DFT results

We ran RPBE at r2SCAN's lattice on the C-vacancy pair (C_{Si}–V_{O}) in alpha-quartz silicon(IV) oxide (P3₂21) (charge -2, C1 symmetry, local vibrational mode: the only one, mostly of atoms other than the defect's C, in a phonon gap) (remark: its lab check passed, but had no case like this; the structure may be metastable in r2SCAN) and found that its harmonic vibrational frequency is 929 cm-1. When a Zn atom (bonded to 4 O; 2.24 Å from the defect) at an O vacancy (charge 0; the missing O was bonded to 1 In and 3 Zn; nearest metals Zn at 1.7 Å, In at 1.9 Å, Zn at 1.9 Å, Zn at 2.2 Å and Zn at 3.0 Å) in In-Zn-O in the amorphous phase (In:Zn at. ratio 1:3) is calculated with HSE06 on r2SCAN geometries (remark: such values missed their lab check; a learned potential made the glass; it may ionize in a larger cell), the ⁶⁷Zn quadrupole coupling C_Q (eQV_zz/h) is 20.9 MHz. When an O atom (bonded to 1 In, 1 Ga and 1 Zn; 2.76 Å from the defect) at an O vacancy (charge 0; the missing O was bonded to 3 In; nearest metals In at 1.8 Å, In at 2.0 Å, In at 2.6 Å, Ga at 3.4 Å and Ga at 4.0 Å) in amorphous In-Ga-Zn oxide (In:Ga:Zn = 1:2:1) is calculated with HSE06 on r2SCAN geometries (remark: such values missed their lab check; a learned potential made the glass; includes a lasting rearrangement of the glass), the NQCC C_Q for ¹⁷O is 6.35 MHz. We ran RPBE//rev-vdW-DF2 on the reaction Mo(N(CH3)2)* → Mo(CH3NCH2)* + H* on Si-terminated Mo3Si(110) (remark: this method puts whole depositions too far uphill) and found that its reaction energy at infinite separation of the adsorbed species is 0.49 eV. When a C-for-O substitution in sapphire (aluminium oxide) is calculated with hybrid DFT (HSE06), the luminescence band width at 300 K for capture of an electron by the defect with charge 0 is 0.87 eV. We ran DFT-LDA on HfO₂:Al (Pca2₁, 6.25% cation-site substitution, 1.56% of O sites vacant for charge balance) ((001) thin film, in-plane biaxial strain -3%, one Hf₃₀Al₂O₆₃ quasirandom supercell, homogeneous ferroelectric switching along the Pbcm path in which O²⁻ penetrates the cation planes) (remark: not checked against measurements) and found that its polarization switching barrier is 113.3 meV per formula unit, its E_reversed − E_initial (dopants fixed in place) is 17.6 meV per formula unit and its ferroelectric polarization P_s along c, half of the total reversal 2P_s is 67.5 μC/cm². We ran CCSD(T) with measured sublimation enthalpies and rev-vdW-DF2's formation energy of the solid on the reaction Ti(N(CH3)2)4(g) + 2 Al(CH3)2Cl(g) → TiAl(s) + Al(CH3)Cl2(g) + 1/2 HN(CH3)2(g) + 7/2 CH3NCH2(g) + 3 CH4(g) and found that its Δ_rH(298 K) is 3.05 eV. When the etch step *Ti + *F → TiF(g) (the Ti is an adatom, and takes F from the terrace) on Ti(0001) with 0.8 F per nm² on its terrace (1.19 nm² cell) is calculated with r2SCAN+rVV10 (remark: not checked against measurements; a higher saddle may lie on the way; r2SCAN+rVV10's magnetism here may be an artefact; the open-shell product is less sure), the overall barrier including desorption (largest rise from any state to a later one) is 4.48 eV. When the reaction Al(CH3CH(CH2)CH3)2(EtCp)* → Al(CH3CH(CH2)CH3)(EtCp)* + CH3CH(CH2)CH3* on Al/Ir-terminated IrAl(110) is calculated with harmonic transition-state theory on r2SCAN+rVV10//rev-vdW-DF2 (remark: the same calculation in rev-vdW-DF2 missed its lab check on barriers; only an estimate, as no saddle converged), the base-10 logarithm of the forward reaction rate constant in s⁻¹ at 200 °C is 7.5, the base-10 logarithm of the forward reaction rate constant in s⁻¹ at 300 °C is 8.5, the base-10 logarithm of the forward reaction rate constant in s⁻¹ at 400 °C is 9.3, the log10 k_b (s⁻¹ per site, unit coverages) at 300 °C is 4.3 and the log10 of the reactive uptake coefficient per gas-surface collision at T = 300 °C is 0.0. When gaseous Hf(OEt) (name: ethoxohafnium) is calculated with PBE0-D3(BJ)//ωB97X-D3(BJ) (remark: not checked against measurements), the IE_v is 6.20 eV and the IP_ad is 6.04 eV. When a C atom (bonded to 2 O and C, and to O of the surface) of intact adsorbed CF3COOH on amorphous HfO2 with 6.7 OH per nm² (coverage 0.84 per nm²) is calculated with r2SCAN ΔSCF on r2SCAN+rVV10 geometries (remark: its lab check passed, but had no case like this; one small patch, and a learned potential made the glass; at best metastable, as a reacted form is lower; a bond of the surface opens), the carbon 1s ionisation energy referred to the adsorbate-free surface's vacuum level after calibration against a single measured line is 294.01 eV. We ran optB88-vdW//rev-vdW-DF2 on the reaction MoO(C2H5)F3* → MoO(C2H4)F3* + H* on Mo(110) (remark: the same calculation in rev-vdW-DF2 missed its lab check) and found that its intrinsic activation energy of the surface step, from the adsorbed reactant is 0.73 eV. When the reaction CNH* → CN* + H* on NiSi(010) is calculated with non-spin-polarized r2SCAN+rVV10//rev-vdW-DF2 (remark: the same calculation in rev-vdW-DF2 missed its lab check; these minima needn't be the lowest), the forward activation energy from the local minimum immediately preceding the transition state is 0.847 eV and the reverse E_a from the product-side minimum next to the TS is 1.126 eV. We ran HSE06 on r2SCAN geometries on an O atom (bonded to 2 In and 1 Zn at 1.97 to 2.07 Å) in amorphous InGaZnO4 of low density (5.53 g/cm³) (defect-free, quenched sample 6) (remark: such values missed their lab check; a learned potential made the glass) and found that its NQCC C_Q for ¹⁷O is 5.07 MHz. When gaseous TaO(OH) (name: hydroxooxotantalum) is calculated with ωB97X-D3(BJ), the Hirshfeld atomic charge of Ta is 0.51 e, the charge from Hirshfeld population analysis on the lone O bound to the central Ta is -0.39 e and the Hirshfeld charge on the OH ligand is -0.12 e. When a C-for-O substitution in monoclinic zirconium oxide (P2₁/c) (charge +3, spin 1/2, on the O site with 3 Zr at a mean 2.09 Å, about C1 symmetry, nucleus: Zr with 6 O at 2.06 to 2.21 Å and 1 C at 2.33 Å, 2.33 Å from the atom with the most spin) is calculated with DD-PBE0 on HSE06 geometries, the quadrupolar coupling constant of ⁹¹Zr is 39.1 MHz and the atomic spin population (Voronoi partitioning) is 0.111 electrons. We ran DFT (PBEsol) on the band of the rock of CH3 bonded to Ru and Si (the 2nd highest in wavenumber of 3 such; one mode per cell) at the reacting site before the step Cl* + SiMe3* → SiMe3Cl (earlier: SiMe3Cl dissociates at its bond to Cl) on bare Ru(0001) (1.0 nm² cell) (remark: not checked against measurements) and found that its surface-normal component of the infrared intensity per cell is 0.1 km/mol. When the gas-phase dissociation Hf(NHMe)(OMe)3⁺ → Hf(OMe)3⁺ + NHMe is calculated with ωB97M-V//ωB97X-D3(BJ) (remark: not checked against measurements), the E_diss at 0 K is 2.48 eV. When the gas-phase TS for Al(CH₃)₃ + SiH₃NHSiH₃ → Al(N(SiH₃)₂)(CH₃)₂ + CH₄ (singlet path; second reactant: a molecular model of an imide bridge; surface modeled: silicon nitride) is calculated with ωB97X-D3(BJ), the breaking Al–C bond length is 2.13 angstrom, the Mayer bond index of the breaking Al···C bond is 0.67, the breaking H–N bond length is 1.28 angstrom, the Mayer bond index of the breaking H···N bond is 0.38, the Al-N distance (forming bond) is 1.97 angstrom and the Mayer's bond order for the nascent aluminum-nitrogen bond is 0.51. When CH₂NH₂* → CHNH₂* + H* on Al/Ni-terminated NiAl(110) is calculated with harmonic transition-state theory on optB88-vdW//rev-vdW-DF2 (remark: the same calculation in rev-vdW-DF2 missed its lab check on barriers), the base-10 logarithm of the forward reaction rate constant in s⁻¹ at 200 °C is 6.2, the base-10 logarithm of the forward reaction rate constant in s⁻¹ at 300 °C is 7.3, the base-10 logarithm of the forward reaction rate constant in s⁻¹ at 400 °C is 8.1 and the log10 k_b (s⁻¹ per site, unit coverages) at 300 °C is 8.9. We ran DFT (r2SCAN) on an unsupported nanowire of diameter 0.63 nm with its axis along [101̄0], made of molybdenum monophosphide (P6̄m2) (12-atom Mo₆P₆ repeat unit, axial transport at 300 K, atomic-sphere projection) (remark: partly reconstructed from the ideal cut) and found that its fraction of the ballistic conductance carried by undercoordinated atoms is 99.0 %. When off-center O_Si in dinickel silicide (Pnma) is calculated with DFT (PBEsol) (remark: not checked against measurements), the relative formation energy of O (most stable site = 0) under extreme Ni-rich conditions, at which a native defect forms at no energy cost is 0.15 eV, the relative formation energy of O (most stable site = 0) under extreme Si-rich conditions, at which a native defect forms at no energy cost is 3.20 eV and the relative formation energy of O (most stable site = 0) at chemical potentials midway between the two limits is 1.57 eV. We ran DD-r2SCAN on the Zn-Fe pair (Zn_{Si}–Feᵢ) in c-elemental silicon (net magnetization 4 μB (q = 0), 3 μB (q = -1)) (remark: such values missed their lab check) and found that its energy released on relaxing charge state 0 from the equilibrium geometry of charge state -1 to its own is 0.08 eV, its mean number of phonons emitted (Huang–Rhys factor) on relaxing in charge state 0 from the charge -1 geometry is 4.2, its effective harmonic phonon energy of the q = 0 potential energy curve in the 0/-1 configuration coordinate diagram is 19 meV, its energy released on relaxing charge state -1 from the equilibrium geometry of charge state 0 to its own is 0.09 eV, its mean number of phonons emitted (Huang–Rhys factor) on relaxing in charge state -1 from the charge 0 geometry is 4.4 and its effective harmonic phonon energy of the q = -1 potential energy curve in the 0/-1 configuration coordinate diagram is 20 meV. We ran r2SCAN+rVV10 on centrosymmetric orthorhombic (Pbcn) HfO₂ with La dopants on 6.25% and W dopants on 3.12% of the metal sites (zero external stress, random alloy modelled by one Hf₂₉La₂WO₆₄ SQS) and found that its ECN of La is 6.3, its mean bond length of lanthanum atoms is 2.379 angstrom, its ECN of Hf is 5.8, its mean bond length of hafnium atoms is 2.083 angstrom, its ECN of W is 5.5 and its mean bond length of tungsten atoms is 1.914 angstrom.